{"formula": "cubic Sr3SbBr3", "sg": "Pm-3m", "xc": "PET-MAD-S 1.6 (machine-learned potential)", "heat of formation [eV atom⁻¹]": -2.14}
{"formula": "monoclinic H2Pb2SOI2", "sg": "Cm", "xc": "r²SCAN", "remark": "doubtful: it includes the strain energy of another functional's geometry", "heat of formation [eV atom⁻¹]": -0.81}
{"formula": "triclinic Na2BeGeSe3S", "sg": "P1", "xc": "r²SCAN", "heat of formation [eV atom⁻¹]": -0.93}
{"formula": "tetragonal HfZr2Cu", "sg": "P4/mmm", "xc": "LDA", "heat of formation [eV atom⁻¹]": -0.11}
{"formula": "orthorhombic PdIrGeSi", "sg": "Cmmm", "xc": "r2SCAN+SOC", "remark": "doubtful: it includes the strain energy of another functional's geometry", "heat of formation [eV atom⁻¹]": -0.20}
{"formula": "monoclinic Li2LaInTe4", "sg": "P2/m", "xc": "r2SCAN+D3(BJ)", "remark": "doubtful: it includes the strain energy of another functional's geometry", "heat of formation [eV atom⁻¹]": -1.10}
{"formula": "Ca3At2I4", "sg": "P-1", "xc": "PET-MAD-S 1.6+D3(BJ) (machine-learned potential)", "heat of formation [eV atom⁻¹]": -1.95}
{"formula": "tetragonal Zr8In", "sg": "I4/mmm", "xc": "PBEsol", "heat of formation [eV atom⁻¹]": -0.11}
{"formula": "tetragonal LaSc2Zn", "sg": "P4/mmm", "xc": "AM05", "heat of formation [eV atom⁻¹]": -0.13}
{"formula": "Hf3TiC4", "sg": "I4/mmm", "xc": "r2SCAN+SOC", "heat of formation [eV atom⁻¹]": -1.08}
{"formula": "In2TaAsO8", "sg": "Cmmm", "xc": "PBEsol", "heat of formation [eV atom⁻¹]": -1.82}
{"formula": "tetragonal CaGaAlS4", "sg": "P4/nbm", "xc": "vdW-DF3-opt1", "heat of formation [eV atom⁻¹]": -1.41}
{"formula": "trigonal VInSbF6", "sg": "P3", "xc": "r²SCAN", "heat of formation [eV atom⁻¹]": -2.45}
{"formula": "tetragonal Zr2Zn2Ag2InAl", "sg": "P-4m2", "xc": "r2SCAN+SOC", "heat of formation [eV atom⁻¹]": -0.14}
{"formula": "hexagonal Ti4C2AsP", "sg": "P-6m2", "xc": "AM05", "remark": "doubtful: it includes the strain energy of another functional's geometry", "heat of formation [eV atom⁻¹]": -1.02}
{"formula": "hexagonal LaNiZn4", "sg": "P-6m2", "xc": "AM05", "remark": "doubtful: it includes the strain energy of another functional's geometry", "heat of formation [eV atom⁻¹]": -0.30}
{"formula": "Cd2InN", "sg": "P63/mmc", "xc": "r²SCAN", "heat of formation [eV atom⁻¹]": 0.37}
{"formula": "GaAl2NAs2", "sg": "Imm2", "xc": "HSE06", "remark": "doubtful: it includes the strain energy of another functional's geometry", "heat of formation [eV atom⁻¹]": -0.57}
{"formula": "trigonal MgHgZn2Te4", "sg": "P3m1", "xc": "WC", "remark": "doubtful: it includes the strain energy of another functional's geometry", "heat of formation [eV atom⁻¹]": -0.43}
{"formula": "orthorhombic W2MoC2Si", "sg": "Amm2", "xc": "r²SCAN", "heat of formation [eV atom⁻¹]": -0.03}
{"formula": "monoclinic Lu2S3", "sg": "P21/m", "xc": "PET-MAD-S 1.6 (machine-learned potential)", "heat of formation [eV atom⁻¹]": -2.31}
{"formula": "orthorhombic InGaPAs", "sg": "P2221", "xc": "PBEsol", "heat of formation [eV atom⁻¹]": -0.25}
{"formula": "rhombohedral KBrF6", "sg": "R-3", "xc": "rMS-RPBEl", "remark": "doubtful", "heat of formation [eV atom⁻¹]": -1.34}
{"formula": "rhombohedral K2CdSnBr6", "sg": "R3", "xc": "PET-MAD-S 1.6 (machine-learned potential)", "heat of formation [eV atom⁻¹]": -1.47}
{"formula": "rhombohedral LiAgTa2O6", "sg": "R3", "xc": "r²SCAN", "heat of formation [eV atom⁻¹]": -2.56}
{"formula": "monoclinic Hg2Mg3ZnS6", "sg": "Cm", "xc": "MACE-MPA-0 (machine-learned potential)", "heat of formation [eV atom⁻¹]": -0.88}
{"formula": "orthorhombic TaAu3", "sg": "Pmmn", "xc": "r2SCAN-L", "remark": "doubtful: it includes the strain energy of another functional's geometry", "heat of formation [eV atom⁻¹]": 0.07}
{"formula": "rhombohedral Cd5S2Se2Te", "sg": "R3m", "xc": "r²SCAN", "heat of formation [eV atom⁻¹]": -0.72}
{"formula": "tetragonal Cd3BeN2O", "sg": "P4/mmm", "xc": "HSE06", "remark": "doubtful: it includes the strain energy of another functional's geometry", "heat of formation [eV atom⁻¹]": -0.15}
{"formula": "rhombohedral La3Au3SbP2H3", "sg": "R3", "xc": "r²SCAN", "heat of formation [eV atom⁻¹]": -0.89}
{"formula": "LiCaIrH6", "sg": "F-43m", "xc": "MACE-MPA-0 (machine-learned potential)", "heat of formation [eV atom⁻¹]": -0.62}
{"formula": "tetragonal CoNi3Te4O4", "sg": "I4mm", "xc": "PBEsol", "heat of formation [eV atom⁻¹]": -0.36}